According to hybrid DFT (HSE06), monoclinic Sr2AgIn3 in Cm has a density of states within about 0.2 eV of the Fermi level of 0.404 states/eV per atom.

According to mBEEF, hexagonal TiPt2Ga in P63/mmc has a calculated band gap of 0.00 eV.

At the hybrid DFT (HSE06) level, orthorhombic YNi4Al in Cmmm shows a bulk modulus of 144 GPa.

At the WC level, rhombohedral NaRhBr6 in R-3 shows a density of states within about 0.2 eV of the Fermi level of 0.846 states/eV per atom, a shear modulus (Hill average) of 7.40 GPa, a Young's modulus (Hill average) of 20.08 GPa, an elastic constant C11 of 36.13 GPa, an elastic constant C12 of 17.01 GPa and an elastic constant C13 of 14.64 GPa.

At the MACE-MPA-0 (machine-learned potential) level, cubic Cs2LaAgBr6 in Fm-3m (remark: without LO-TO splitting) shows a highest zone-center phonon of 174 cm-1.

According to DFT-PBEsol, rhombohedral SrCu4P2 in R-3m has a lowest optical phonon at the zone centre (negative if imaginary) of 83.77 cm⁻¹.

At the rSCAN level, CuPt-ordered Ga2SbAs ((1+1) SL) shows a volume of 25.9 Å³/atom.

According to DFT (LDA), cubic Ba2ScVO6 in Fm-3m has a formation energy of -3.32 eV/atom.